First-principles data

## Ra2Na3AgSi2S8 (P2)
PET-MAD-S 1.6 (machine-learned potential) results
Debye temperature (elastic): 234.2 K

## D019 Fe3Ga (P63/mmc), Co substituting for Fe, 1 in 18
r2SCAN results
electronic density of states near the Fermi level (within about 0.4 eV): 0.589 states/eV per atom
spin polarisation in the vicinity of the Fermi level: -41.88 %
total spin moment m_s of the cell: 44.15 μ_B
maximum atom-resolved spin moment: 2.709 μ_B

## Fe5Co6Si (Immm), (0 0 1)-oriented surface, 5.9 Å film
HSE12s results
remark: doubtful
E_vac − E_F: 4.88 eV

## ScPtAl (Pnma)
r²SCAN+SOC results
remark: doubtful: it includes the strain energy of another functional's geometry
formation energy: -1.24 eV atom⁻¹

## NbCoAl5 (P4/mmm), neutral Nb-on-Co antisite, 28-atom cell, from the pure elements
OFR2 results
remark: doubtful: it includes the strain energy of another functional's geometry
formation energy E_f: 3.40 eV

## Sc2TiRh3 (P4/mmm)
MACE-MPA-0 (machine-learned potential) results
C44: 51.08 GPa
ν_H: 0.350
polycrystalline longitudinal sound velocity: 5.225 km/s
transverse wave speed c_T in a polycrystalline solid: 2.511 km/s
Debye temperature (elastic): 332.1 K

## Ga2GeTe (I-42d), (1 1 0)-oriented surface, 4.2 Å film
PBEsol results
electron affinity: 3.92 eV

## PdAu3 (Pmm2)
r²SCAN+SOC results
electronic density of states near the Fermi level (within about 0.4 eV): 0.355 states/eV per atom

## SrBiO3 (R3), N atom occupying an O lattice site (site 1 of 2), 4.17% N
SCAN0 results
remark: doubtful
calculated maximum gap around the Fermi energy: 2.409 eV

## YScIn2N4 (Cmmm), neutral Sc-on-Y antisite, 32-atom cell, from the pure elements
r2SCAN results
formation energy E_f: -0.24 eV

## BaCu2Si (C2/m)
HISS results
calculated bandgap: 0.00 eV

## Sn5HgSe6 (C2/m), neutral Sn vacancy (site 1 of 3), 36-atom cell, from the pure elements
SevenNet-0 (machine-learned potential) results
formation energy E_f: 0.41 eV

## ordered Si0.5Ge0.25Sn0.25 (Fmm2), (0 1 0)-oriented surface, 4.8 Å film, hydrogen-capped
EV93 results
electron affinity: 3.31 eV

## ordered Hg0.5Zn0.5Se0.5Te0.5 (P1), neutral Se vacancy (next to 2 Hg and 2 Zn), 32-atom cell
HSE06 results
calculated maximum gap around the Fermi energy: 1.462 eV
calculated occupied-unoccupied gap: 1.462 eV

## Pb5S2SeTe2 (Imm2), (010) surface, 6.2 Å film
revTPSS results
electron affinity: 3.05 eV

## 2H-NbTe2 (P63/mmc), sheet, 1 layer
LDA results
electronic density of states near the Fermi level (within about 0.2 eV): 1.211 states/eV per atom

## Bi3Te2Se (P-3m1), neutral Te vacancy (site 2 of 2), 36-atom cell, from the pure elements
optB88-vdW results
remark: doubtful: it includes the strain energy of another functional's geometry
formation energy E_f: 1.59 eV

## MgCoAs (Pnma), (1 1 0)-oriented surface, 5.0 Å film
PBEsol+SOC results
remark: doubtful: it includes the strain energy of another functional's geometry
surface energy per unit area: 1.51 J m-2

## SrZn2 (P6_3/mmc), (10-10)-oriented surface, 15.0 Å film
PBEsol results
surface energy per unit area: 0.61 J m-2

## TiTaSb (I4/mmm)
r2SCAN results
electronic density of states near the Fermi level (within about 0.4 eV): 0.593 states/eV per atom

## K2CuNbSe4 (Fddd)
PET-OMAD-S+D3(BJ) (machine-learned potential) results
formation energy: -0.85 eV atom⁻¹

## MgYSn2 (I-42m), neutral Sn vacancy (10-fold site), 32-atom cell
LDA results
electronic density of states near the Fermi level (within about 0.4 eV): 0.381 states/eV per atom

## In5AlAs3Sb3 (Pm)
N12 results
calculated occupied-unoccupied gap: 0.093 eV

## Ti3Hf2C2N3 (C2), O atom occupying a C lattice site (next to 2 Hf and 4 Ti), 1 in 10
MACE-MPA-0 (machine-learned potential) results
ΔE_sub: -3.52 eV